First-principles data

Calculations on tetragonal Hf₂NbCN₂(110) surface (I4mm) (slab thickness = 4.5 Å) with GGA-PBEsol yield a work function of 2.84 eV.

With GGA-PBEsol, we obtain for monoclinic Hf₂RuSi₂(010) surface (C2/m) (slab thickness = 4.0 Å) a work function of 4.44 eV.

Calculations on tetragonal TiW₂(100) surface (I4/mmm) (slab thickness = 11.0 Å) with HSE12s yield a work function of 3.87 eV.

Calculations on tetragonal Mo₃Ge₂Si₄(110) surface (I4/mmm) (slab thickness = 9.1 Å) with HSE yield a work function of 4.20 eV.